Calculated properties

We ran r2SCAN meta-GGA on the Sn 3d core level of SrCa2Sn9 (space group P4/mmm) (reference: white tin, in space group 141) and found that its binding energy from the Fermi level is 484.88 eV, its binding energy shift is -0.02 eV, its initial state part of the shift is -0.05 eV and its screening part of the shift is 0.03 eV.
When monoclinic MnSrGe2O6 (space group C2/c) is calculated with r²SCAN+U, the vibrational free energy (50 K) is 67 meV/atom, the vibrational free energy (100 K) is 65 meV/atom, the vibrational free energy (200 K) is 55 meV/atom, the vibrational free energy (298 K) is 38 meV/atom, the vibrational free energy (600 K) is -51 meV/atom and the vibrational free energy (1000 K) is -225 meV/atom.
We ran r2SCAN meta-GGA on orthorhombic YAsSe (space group Pnma) and found that its mean phonon frequency is 147 cm-1, its Debye temperature of the mean phonon frequency is 281 K, its widest phonon gap is 0 cm-1, its zero point energy is 27.3 meV/atom and its isochoric specific heat at 298 K is 0.295 J/(g K).
We ran HSE06 hybrid DFT on the Si 2p3/2 core level of thortveitite (Sc2Si2O7) (space group C2/m) and found that its binding energy from the valence band top is 98.32 eV.
When p-type conduction in monoclinic LuO2H2Cl (space group P21/m) is calculated with r²SCAN + spin-orbit coupling, the highest power factor over relaxation time (300 K) is 7.7 ×10¹⁰ W/(m K² s), the highest power factor over relaxation time (600 K) is 21 ×10¹⁰ W/(m K² s) and the highest power factor over relaxation time (900 K) is 33 ×10¹⁰ W/(m K² s).
We ran r2SCAN meta-GGA on tetragonal Cu2YKO4 (space group P4/mmm) (300 K) and found that its cubic forces at classical thermal displacements percent of harmonic is 19, its four phonon percent of heat carrying phonons scattering is 8 and its tunnelling percent of conductivity is 3.
When rutile-like CoC4N6 is calculated with r²SCAN and HSE06, the highest polar longitudinal frequency is 2340 cm-1.
When tetragonal Ga4Ba (space group I4/mmm) is calculated with r2SCAN meta-GGA, the vibrational free energy (50 K) is 22 meV/atom, the vibrational free energy (100 K) is 16 meV/atom, the vibrational free energy (200 K) is -9 meV/atom, the vibrational free energy (298 K) is -45 meV/atom, the vibrational free energy (600 K) is -201 meV/atom and the vibrational free energy (1000 K) is -468 meV/atom.
When p-type conduction in orthorhombic Ga2BaSe4 (space group Cccm) is calculated with r²SCAN + spin-orbit coupling, the Seebeck coefficient at 900 K (doping 1e+18 per cm³) is 704 μV/K, the Seebeck coefficient at 900 K (doping 1e+19 per cm³) is 506 μV/K, the Seebeck coefficient at 900 K (doping 1e+20 per cm³) is 312 μV/K and the Seebeck coefficient at 900 K (doping 1e+21 per cm³) is 131 μV/K.
We ran HSE06 + spin-orbit coupling on free carriers (electrons) in monoclinic ZnMg2S3 (space group Cc) and found that its highest power factor over relaxation time (with a coefficient of at least 100 microvolt per K, 600 K) is 5.7 ×10¹⁰ W/(m K² s) and its highest power factor over relaxation time (with a coefficient of at least 100 microvolt per K, 900 K) is 12 ×10¹⁰ W/(m K² s).
When rhombohedral BiY2Sb (space group R-3m) is calculated with PBEsol + spin-orbit coupling, the superconducting temperature at other mu star (0.10) is 0.00 K and the superconducting temperature at other mu star (0.16) is 0.00 K.
When monoclinic MnCa5O6 (space group C2/m) is calculated with r²SCAN+U, the isochoric specific heat at 298 K is 0.716 J/(g K).
When tetragonal CuHfGe2 (space group P4/nmm) is calculated with r2SCAN meta-GGA, the resistivity at 300 K (a) is 18 μΩ cm and the resistivity at 300 K (c) is 36 μΩ cm.
When cubic Be4Na10Si4O17 (space group P-43m) is calculated with r2SCAN meta-GGA, the largest shear thickness coupling k2 is 2.9 %, the largest clamped film e31f is 0.33 C/m² and the largest harvesting figure is 1.6 GPa.
When cubic Ga3RuSc (space group Pm-3m) is calculated with r2SCAN meta-GGA, the resistivity at 300 K is 29.0 μΩ cm.
We ran r²SCAN + spin-orbit coupling on free carriers (electrons) in monoclinic TaInSrO5 (space group C2/c) and found that its Seebeck coefficient at 900 K (doping 1e+18 per cm³) is -546 μV/K, its Seebeck coefficient at 900 K (doping 1e+19 per cm³) is -350 μV/K and its Seebeck coefficient at 900 K (doping 1e+20 per cm³) is -167 μV/K.